Calculated properties

SrBi2Se4 (Pnma) by r2SCAN+rVV10 → volume 29.6 Å³/atom
La2Zr3Ru2SnTe (P4/nmm) by r²SCAN → formation energy -0.94 eV/atom